DFT (r2SCAN) predicts that a Ga substitutional on Al (site 1 of 2) in InAl2BP4 [R3m] (1 of 8 replaced) has a lattice constant a of 3.787 Å, a lattice constant c of 37.84 Å, a mean distance from the doped site to its 4 nearest neighbours of 2.341 Å and a change in volume per atom of -0.077 %.
DFT-PBEsol predicts that BaSiS3 [C2/m] has a median energy of the optical transitions of 6.354 eV.
hybrid DFT (HSE06) predicts that a S substitutional on Se (6-fold site) in a sheet of Bi2Se2Te (1 of 14 replaced) (remark: doubtful) has an ionization potential of 5.90 eV.
DFT-PBEsol predicts that BeAg2SiSe4 [I-4] has a bulk modulus of 66 GPa.
DFT (r2SCAN) predicts that the BaLa2Pt(11-20) surface [R-3m] (film thickness 10.6 Å) has a mean distance to the nearest neighbour of 3.219 Å, a distance between the film's outermost nuclei of 9.374 Å and a shortest distance between two atoms of 2.812 Å.
r²SCAN+rVV10 predicts that HfPd9Bi2 [P4/mmm] has a density of states within about 0.4 eV of the Fermi level of 0.460 states/eV per atom.
DFT-PBEsol predicts that a neutral Se vacancy in a sheet of CaMgP2Se6 (30-atom cell) (remark: doubtful) has an electron affinity of 4.12 eV.
DFT (LDA) gives ordered In0.2Ga0.8P [R3m] (remark: doubtful: it includes the strain energy of another functional's geometry) a formation energy of -0.35 eV per atom.
HSE12+SOC gives NiOsAl4B4 [P4/m] (remark: doubtful: it includes the strain energy of another functional's geometry) an energy of mixing from NiAl2B2 and OsAl2B2 in the P4/mbm structure of 0.204 meV/atom.
DFT (r2SCAN) predicts that CsTlSe2 [I4/mcm] has a hole mass (harmonic mean over directions) of 0.660 m_e, a shear modulus (Hill average) of 10.56 GPa, a Young's modulus (Hill average) of 26.80 GPa, an elastic constant C11 of 32.85 GPa, an elastic constant C12 of 9.53 GPa and an elastic constant C13 of 7.57 GPa.
mTASK predicts that a neutral missing Zr atom in Y3Zr2N4 [P-3m1] (36-atom supercell) has a density of states within about 0.4 eV of the Fermi level of 0.329 states/eV per atom.
OFR2 predicts that Pd substituting for Rh (next to 1 Co and 6 La) in La6Rh2CoPt [R3] (1 in 8) has a density of states within about 0.4 eV of the Fermi level of 0.762 states/eV per atom.
DFT (r2SCAN) gives the AgCrTe2(10-10) surface [R-3m] (film thickness 5.7 Å) a surface energy of 0.47 J/m².
DFT-PBEsol gives a (11-20)-oriented film of KIrS2 (~11 Å thick, indexed on the ordered crystal's axes, outermost K replaced by Cs) a mean distance to the nearest neighbour of 2.519 Å, a height between the outermost atoms of 11.46 Å and a distance from a replaced site to the nearest atom of the rest of the film of 3.305 Å.
HSE03 predicts that the Zr2NbBi(110) surface [P4/mmm] (film thickness 15.5 Å) has a work function of 4.07 eV.
hybrid DFT (HSE06) gives ordered Cd0.5Hg0.5S0.25Te0.75 [Cm] a calculated widest gap near the Fermi level of 0.391 eV and a calculated gap between filled and empty levels of 0.391 eV.
HISS+SOC gives the Lu2ZrO5(001) surface [Cmcm] (film thickness 5.4 Å) a calculated smallest direct gap of 4.915 eV.
DFT-PBEsol gives ordered Sc0.25Ga0.25Al0.25In0.25N [Pm] a volume of 12.8 Å³ per atom.
WC predicts that the (110) surface of LaYAgZn [P4mm] (7.7 Å film) has a work function of 2.55 eV.
DFT (r2SCAN) gives a Cr substitutional on Ti in ramsdellite-type TiO2 (1 of 8 replaced) (remark: doubtful) a calculated widest gap near the Fermi level of 1.155 eV. As measured, undoped TiO2 (phase not stated) has a band gap of 3.0 eV (bulk).
MACE-MPA-0 (machine-learned potential) gives Y2CuAl3 [Cm] a lowest optical phonon at the zone centre (negative if imaginary) of 70.29 cm⁻¹.
DFT-PBEsol predicts that Y3PdCu2 [P4/mmm] has an elastic constant C33 of 128.0 GPa, an elastic constant C44 of 38.37 GPa, a Poisson's ratio (Hill average) of 0.319, a longitudinal speed of sound in a polycrystal of 4.373 km/s, a transverse speed of sound in a polycrystal of 2.257 km/s and an elastic Debye temperature of 275.5 K.
DFT (LDA) gives Mg15Mn [P-6m2] a density of states within about 0.4 eV of the Fermi level of 0.508 states/eV per atom, a spin polarisation near the Fermi level of -20.99 % and a largest spin moment on one atom of 3.504 μB.
WC predicts that a (100) film of NiAu2In (about 8 Å thick ({110} on the underlying tetragonal axes)) (remark: doubtful) has a density of states within about 0.2 eV of the Fermi level of 0.555 states/eV per atom.